PBEsol+SOC gives RhPtZn2 (Fm-3m) a bulk resistivity at room temperature of 3.7 uOhm cm.
r2SCAN+SOC gives mobile electrons in Al5C3N (P6_3mc) (remark: The undoped crystal's own electrons and holes change the coefficient by 10 μV/K or more up to 10¹⁸ per cm³ at 900 K, and the second set's often at heavier doping and lower temperature too. Those values hang on the gap, and on giving electrons and holes the same relaxation time. r2SCAN usually makes a gap too narrow. HSE06 gives these bands a gap of 1.62 eV) a thermopower S with 1e+18 carriers/cm³ at 600 K of -578 uV/K, a thermopower S with 1e+19 carriers/cm³ at 600 K of -381 uV/K, a thermopower S with 1e+20 carriers/cm³ at 600 K of -195 uV/K and a thermopower S with 1e+21 carriers/cm³ at 600 K of -52 uV/K.
r2SCAN meta-GGA gives Al4SiO8 (C2/m) a one-dimensional r.m.s. amplitude of vibration of aluminum atoms at 298 K of 0.056 Å, a one-dimensional r.m.s. amplitude of vibration of silicon atoms at 298 K of 0.055 Å and a one-dimensional r.m.s. amplitude of vibration of oxygen atoms at 298 K of 0.063 Å.
r2SCAN meta-GGA predicts that the chromium germanide Cr3Ge (Pm-3n) has a one-dimensional r.m.s. amplitude of vibration of chromium atoms at 0 K of 0.040 Å and a one-dimensional r.m.s. amplitude of vibration of germanium atoms at 0 K of 0.037 Å.